First-principles data

CrCoAs (space group Pnma) by r2SCAN => bulk modulus 129 GPa
SrPd$_{2}$F$_{11}$ (space group I4/mcm, No. 140) by r2SCAN => bulk over shear modulus 2.25, longitudinal sound speed 4.44 km/s, transverse sound speed 2.35 km/s, mean sound speed 2.62 km/s, Debye temperature 316 K, minimum lattice thermal conductivity 0.83 W/(m K)
K2OsO2(OH)4 (space group I4/mmm) by r2SCAN => hole mass (in the ab plane) 2.6 m_e
Zr$_{2}$TaC$_{2}$ (space group C2/c, No. 15) by r2SCAN => permittivity at 633 nm (ε1) 3.8, permittivity at 633 nm (ε2) 15